Computed values

Calculations on a (001) film of tin dioxide (~8 Å thick) with PBE+D3(BJ) yield an ionization potential of 6.43 eV.

With r2SCAN, we obtain for a sheet of MoSeTe in #164 (1 ML) (remark: doubtful) an ionization potential of 5.70 eV.

With PW91, we obtain for a sheet of HfSSe in #11 (layer count 2) an ionization potential of 5.99 eV.

With PBEsol, we obtain for Cd3SeTe2(010) in #44 (film thickness 6.9 Å) an ionization potential of 5.46 eV.

Calculations on a sheet of 2H-tungsten ditelluride (layer count 4) with rev-vdW-DF2 yield an ionization potential of 4.80 eV.

Calculations on monoclinic gallium(III) sulfide(010) (film thickness 9.8 Å) with PBE+D3(BJ) yield an ionization potential of 6.07 eV.

Calculations on a sheet of CdCl2 in R-3m (1 layer) with r2SCAN+D3(BJ) yield an ionization potential of 8.37 eV.

Calculations on hafnium titanate(100) in #119 (film thickness 3.9 Å) with HSE06 yield an ionization potential of 8.30 eV.

Calculations on cesium lithium chromate(110) in #216 (film thickness 5.8 Å) with PBE0 (remark: doubtful) yield an ionization potential of 6.99 eV.

Calculations on zinc-blende aluminum arsenide(110) in #216 (film thickness 8.1 Å) with PBE yield an ionization potential of 5.36 eV. In the lab, AlAs (F-43m) shows an ionisation energy of 6 eV.

With PBE, we obtain for Ga5P3As2(11-20) in #160 (film thickness 5.9 Å) an ionization potential of 5.25 eV.

Calculations on the (100) surface of GeSiO4 in Pmn21 (8.4 Å film) with LAK yield an ionization potential of 7.31 eV.